With DFT (r2SCAN), we obtain for CoFeVO5 [Pnma, #62] a net magnetization of 0.0 Bohr magnetons per atom. Calculations on Ba2CuCoN2 [Cmcm, #63] with DFT (r2SCAN) yield a net magnetization of 0.0 Bohr magnetons per atom. Calculations on Sc2Ge5 [R-3m, #166] with DFT (r2SCAN) yield a net magnetization of 0.0 Bohr magnetons per atom. Calculations on Li2MnGaN4 [I-4, #82] with r²SCANh yield a net magnetization of 0.0 Bohr magnetons per atom. With DFT (r2SCAN), we obtain for CaLaFe3O7 [P21] a net magnetization of 0.0 Bohr magnetons per atom. With r²SCAN+rVV10, we obtain for Y2Mg3As2P2 [Pm] a net magnetization of 0.0 Bohr magnetons per atom. Calculations on Be4O2(CON2) [Amm2, #38] with DFT (r2SCAN) yield a net magnetization of 0.0 Bohr magnetons per atom. Calculations on MnFe5 [P63mc, #186] with DFT (r2SCAN) yield a net magnetization of 2.7 Bohr magnetons per atom. With r²SCAN+U, we obtain for Mg2MnAl2V3O2(PO4)4(OH)F [P1] (remark: the magnetic order is undecided) a net magnetization of 0.1 Bohr magnetons per atom. Calculations on MgCo [P4/nmm, #129] with DFT (r2SCAN) yield a net magnetization of 0.9 Bohr magnetons per atom. With r²SCAN+rVV10, we obtain for CO [P213] a net magnetization of 0.0 Bohr magnetons per atom. With DFT (r2SCAN), we obtain for Cu2CdO4 [Fd-3m] a net magnetization of 0.6 Bohr magnetons per atom. With DFT (r2SCAN), we obtain for AlSbO4 [Cmmm, #65] a net magnetization of 0.0 Bohr magnetons per atom. Calculations on AlSn2Se5F [Cmmm, #65] with r²SCAN+rVV10 (remark: the magnetic order is undecided) yield a net magnetization of 0.0 Bohr magnetons per atom. Calculations on Ba2As [I4/mmm, #139] with r²SCAN+rVV10 yield a net magnetization of 0.0 Bohr magnetons per atom. With r²SCAN+rVV10, we obtain for NaFeSe2 [R3, #146] a net magnetization of 0.0 Bohr magnetons per atom. With DFT (r2SCAN), we obtain for Ga2AlB3 [P63/mmc, #194] a net magnetization of 0.0 Bohr magnetons per atom. Calculations on SrGa2Si2O8 [P21/c] with DFT (r2SCAN) yield a net magnetization of 0.0 Bohr magnetons per atom. Calculations on NiNb8Si2Te8 [I222] with r²SCAN+rVV10 yield a net magnetization of 0.0 Bohr magnetons per atom. With r²SCAN+rVV10, we obtain for AlSn3Sb3 [P-3m1] a net magnetization of 0.0 Bohr magnetons per atom. Calculations on Zn2Ga2AlAs3S2 [R3m] with hybrid DFT (HSE06) yield a net magnetization of 0.0 Bohr magnetons per atom. With DFT (r2SCAN), we obtain for YZrO2N [C2/m, #12] a net magnetization of 0.0 Bohr magnetons per atom. Calculations on NaLiO2 [Cmme] with DFT (r2SCAN) yield a net magnetization of 0.0 Bohr magnetons per atom. Calculations on LuNi4Sn2 [I4/mcm] with DFT (r2SCAN) yield a net magnetization of 0.0 Bohr magnetons per atom.